ordered Sn<sub>0.25</sub>Ge<sub>0.5</sub>Si<sub>0.25</sub> (space group Cm) (+3% strain along the [100] axis, no transverse cell relaxation) was studied in DFT (PBE), where its mean distance to the nearest neighbour equals 2.533 Å, its shortest distance from Si to its first shell of neighbours equals 2.480 Å and its longest distance from Si to its first shell of neighbours equals 2.663 Å.

YMnO3 (space group P63/mmc) (on the lattice of ScMnO3) was studied in DFT (PBEsol), where its mean distance to the nearest neighbour equals 1.918 Å and its mean distance from the Y site to its 6 nearest neighbours equals 2.170 Å.

Within r2SCAN meta-GGA, InAl<sub>3</sub>AsBi<sub>3</sub> (space group Cm) (in the unit cell of InAl<sub>3</sub>AsSb<sub>3</sub>) is found to have a mean distance to the nearest neighbour of 2.587 Å and a mean distance from the Bi site to its 4 nearest neighbours of 2.727 Å.

Within DFT (PBE), In<sub>2</sub>GaAlAs<sub>4</sub> (space group Pm) (+2% (001) biaxial strain, out-of-plane dimension fixed) is found to have a mean distance to the nearest neighbour of 2.571 Å, a shortest distance from Ga to its first shell of neighbours of 2.545 Å and a longest distance from Ga to its first shell of neighbours of 2.595 Å.

Within DFT (PBE), BaPbSn<sub>2</sub>O<sub>6</sub> (space group P4/mmm) (+1.6% (001) biaxial strain, out-of-plane dimension fixed) is found to have a mean distance to the nearest neighbour of 2.264 Å, a shortest distance from Sn to its first shell of neighbours of 2.053 Å and a longest distance from Sn to its first shell of neighbours of 2.113 Å.

ordered Hf<sub>0.75</sub>Ti<sub>0.25</sub>C (space group Cmmm) (shear strain of +3% between the [010] and [100] directions) was studied in DFT (PBE), where its mean distance to the nearest neighbour equals 2.272 Å, its shortest distance from Hf to its first shell of neighbours equals 2.287 Å and its longest distance from Hf to its first shell of neighbours equals 2.324 Å.

Rb<sub>2</sub>GeSe<sub>3</sub> (space group C2/m) (+3% (001) biaxial strain, out-of-plane dimension fixed) was studied in DFT (PBEsol), where its mean distance to the nearest neighbour equals 2.711 Å, its shortest distance from Ge to its first shell of neighbours equals 2.312 Å and its longest distance from Ge to its first shell of neighbours equals 2.444 Å.

Within DFT (PBE), TaGeSi (space group I4mm) (+1.5% (001) biaxial strain, out-of-plane dimension fixed) is found to have a mean distance to the nearest neighbour of 2.750 Å, a shortest distance from Ta to its first shell of neighbours of 2.748 Å and a longest distance from Ta to its first shell of neighbours of 2.850 Å.